DFT results

Ca1 P1 Ru2 Si1 [No. 107] | PET-OMat-S (machine-learned potential) | shear modulus (Hill average): 75.55 GPa | Young's modulus (Hill average): 186.7 GPa | elastic constant C11: 257.4 GPa | elastic constant C12: 88.43 GPa | elastic constant C13: 67.72 GPa | elastic constant C33: 145.5 GPa
LiBaOH [P4/nmm] | MACE-MPA-0 (machine-learned potential) | shear modulus (Hill average): 26.30 GPa | Young's modulus (Hill average): 67.43 GPa | elastic constant C11: 82.25 GPa | elastic constant C12: 48.33 GPa | elastic constant C13: 21.72 GPa | elastic constant C33: 115.9 GPa
BaPtAs2O8 [C2/m] | SevenNet-l3i5+D3(BJ) (machine-learned potential) | shear modulus (Hill average): 31.24 GPa | Young's modulus (Hill average): 79.63 GPa | Poisson's ratio (Hill average): 0.274 | longitudinal speed of sound in a polycrystal: 4.183 km/s | transverse speed of sound in a polycrystal: 2.333 km/s | elastic Debye temperature: 315.6 K
Ca1 Rh2 Sn2 Sr1 [No. 74] | SevenNet-l3i5 (machine-learned potential) | shear modulus (Hill average): 11.00 GPa | Young's modulus (Hill average): 29.44 GPa | highest zone-centre vibration of the computed cell: 195.4 cm⁻¹ | energy of mixing from SrRhSn and CaRhSn in the P4/nmm structure: 0.953 meV/atom | Poisson's ratio (Hill average): 0.338 | longitudinal speed of sound in a polycrystal: 2.746 km/s
Zr2AuCu [P4/mmm] | PET-OMat-S (machine-learned potential) (remark: doubtful: it relaxed to a cell whose proportions differ from the given one's by over 8%) | shear modulus (Hill average): 18.17 GPa | Young's modulus (Hill average): 51.86 GPa | Poisson's ratio (Hill average): 0.427 | longitudinal speed of sound in a polycrystal: 3.820 km/s | transverse speed of sound in a polycrystal: 1.362 km/s | elastic Debye temperature: 173.4 K
α-boron [No. 166] | DFT (PBEsol) | shear modulus (Hill average): 204.1 GPa | Young's modulus (Hill average): 466.9 GPa | elastic constant C11: 471.4 GPa | elastic constant C12: 113.2 GPa | elastic constant C13: 46.94 GPa [experiment: B (phase not stated): shear modulus 180 GPa (vapour-deposited filament with thin tungsten boride core, amorphous to extremely fine-grained), Young's modulus 393 GPa]
calcium fluorosilicate [No. 225] | PET-MAD-S 1.6 (machine-learned potential) | shear modulus (Hill average): 28.07 GPa | Young's modulus (Hill average): 74.26 GPa | elastic constant C11: 181.8 GPa | elastic constant C12: 13.88 GPa | elastic constant C44: 10.56 GPa | Poisson's ratio (Hill average): 0.323
ScZrPSe [R3m] | PET-MAD-S 1.6 (machine-learned potential) | shear modulus (Hill average): 55.89 GPa | Young's modulus (Hill average): 140.2 GPa | elastic constant C11: 162.4 GPa | elastic constant C12: 47.44 GPa | elastic constant C13: 63.90 GPa | elastic constant C33: 185.2 GPa
Ag3 Ba1 Zn1 [No. 107] | PET-OMat-S (machine-learned potential) | shear modulus (Hill average): 12.10 GPa | Young's modulus (Hill average): 33.46 GPa | elastic constant C11: 70.58 GPa | elastic constant C12: 28.74 GPa | elastic constant C13: 41.72 GPa | elastic constant C33: 61.71 GPa
magnesium boron nitride [No. 123] | MACE-MPA-0 (machine-learned potential) | shear modulus (Hill average): 50.19 GPa | Young's modulus (Hill average): 127.3 GPa | elastic constant C11: 225.4 GPa | elastic constant C12: -4.15 GPa | elastic constant C13: 47.07 GPa | elastic constant C33: 195.4 GPa
Ge1 Hf1 P1 [No. 129] | PET-MAD-S 1.6 (machine-learned potential) | shear modulus (Hill average): 67.94 GPa | Young's modulus (Hill average): 170.4 GPa | elastic constant C11: 217.8 GPa | elastic constant C12: 61.33 GPa | elastic constant C13: 63.86 GPa | elastic constant C33: 225.1 GPa
HfZr3N4 [Pm-3m] | PET-OMat-S (machine-learned potential) | shear modulus (Hill average): 131.0 GPa | Young's modulus (Hill average): 333.2 GPa | elastic constant C11: 495.0 GPa | elastic constant C12: 117.7 GPa | elastic constant C44: 102.2 GPa | Poisson's ratio (Hill average): 0.272
P2 Ru2 Sc1 [No. 139] | MACE-MPA-0 (machine-learned potential) | shear modulus (Hill average): 60.45 GPa | Young's modulus (Hill average): 161.9 GPa | elastic constant C11: 287.5 GPa | elastic constant C12: 114.6 GPa | elastic constant C13: 116.3 GPa | elastic constant C33: 245.8 GPa
Be2 Cd1 Se4 Zn1 [No. 156] | MACE-MPA-0 (machine-learned potential) | shear modulus (Hill average): 25.16 GPa | Young's modulus (Hill average): 66.59 GPa | elastic constant C11: 94.75 GPa | elastic constant C12: 45.36 GPa | elastic constant C13: 37.96 GPa | elastic constant C33: 138.1 GPa
Hg1 Pb2 S5 Sn2 [No. 8] | MACE-MPA-0 (machine-learned potential) | shear modulus (Hill average): 14.12 GPa | Young's modulus (Hill average): 36.96 GPa | Poisson's ratio (Hill average): 0.309 | longitudinal speed of sound in a polycrystal: 2.837 km/s | transverse speed of sound in a polycrystal: 1.491 km/s | elastic Debye temperature: 166.5 K
As1 Ca2 Mg1 N1 [No. 123] | DFT (PBEsol) | shear modulus (Hill average): 60.15 GPa | Young's modulus (Hill average): 141.3 GPa | elastic constant C11: 157.8 GPa | elastic constant C12: 17.80 GPa | elastic constant C13: 34.52 GPa | elastic constant C33: 163.0 GPa